Calculated properties

PBE predicts that AgCuCl2 (silver copper chloride) in P3m1 has a lowest zone-centre optic mode frequency (negative when imaginary) of 28.12 cm-1.
SevenNet-0 (machine-learned potential) predicts that ScV4N5 (scandium vanadium nitride) in P4/mmm has a lowest zone-centre optic mode frequency (negative when imaginary) of -36.42 cm-1.
PBE gives sodium tetraselenophosphate in P-42_1c a lowest zone-centre optic mode frequency (negative when imaginary) of 20.38 cm-1.
PET-OMat-S (machine-learned potential) predicts that Ti2PtNiSi2 (titanium platinum nickel silicide) in Pmn2_1 has a lowest zone-centre optic mode frequency (negative when imaginary) of 92.29 cm-1.
MEAM (force field) gives the Fe-Co-Ni compound Fe2CoNi in P4/mmm a lowest zone-centre optic mode frequency (negative when imaginary) of 197.2 cm-1.
PET-MAD-S 1.6 (machine-learned potential) predicts that Al2B2N3P in Cm has a lowest zone-centre optic mode frequency (negative when imaginary) of 158.1 cm-1.
PET-OMat-S+D3(BJ) (machine-learned potential) predicts that BiSbSeTe2 in R3m has a lowest zone-centre optic mode frequency (negative when imaginary) of 45.42 cm-1.
SevenNet-0 (machine-learned potential) gives VW2Si6 (vanadium tungsten silicide) in Fmmm a lowest zone-centre optic mode frequency (negative when imaginary) of 81.45 cm-1.